Simulation summary

| crystal | symmetry | case | functional | result |
|---|---|---|---|---|
| NbPtCu4 | F-43m | +1.2% biaxial strain in the (001) plane | PET-MAD-S 1.6 (machine-learned potential) | energy relative to the unstrained cell 3.462 meV/atom; mean in-plane stress, positive in tension 3.586 GPa |
| La2Au3Al4Ge | P-4m2 | -3% uniaxial strain along [100] | PET-OMat-S (machine-learned potential) | energy relative to the unstrained cell 6.356 meV/atom; uniaxial stress, positive in tension -3.141 GPa |
| tin platinum selenide (Sn2PtSe6) | #12 | +2% biaxial strain in (001), no Poisson relaxation | r2SCAN+rVV10 | energy relative to the unstrained cell 5.762 meV/atom; mean in-plane stress, positive in tension 1.839 GPa |
| Ta3WS6 | R3 | +0.8% uniaxial strain along [11-20] | PET-MAD-S 1.6 (machine-learned potential) | energy relative to the unstrained cell 0.407 meV/atom; uniaxial stress, positive in tension 0.956 GPa |
| Ag6SeO6 | #148 | -1% isotropic strain within the (11-20) plane | DFT-r2SCAN | energy relative to the unstrained cell 0.761 meV/atom; mean in-plane stress, positive in tension -0.766 GPa |
| Nb-Ru-Ni compound Nb3Ru5Ni4 | #47 | -1% isotropic strain within the (100) plane | PET-MAD-S 1.6 (machine-learned potential) | energy relative to the unstrained cell 2.825 meV/atom; mean in-plane stress, positive in tension -3.431 GPa |
| Sb4SSeTe4 | - | sheet, -1% uniaxial strain along a shortest lattice vector | CHGNet 0.3.0 (machine-learned potential) | energy relative to the unstrained cell 0.104 meV/atom; uniaxial stress, positive in tension -0.115 N/m |
| ruthenium palladium nickel boride (RuPdNi2B2) | #42 | -2.4% isotropic strain within the (010) plane | DFT-PBEsol | energy relative to the unstrained cell 16.76 meV/atom; mean in-plane stress, positive in tension -11.73 GPa |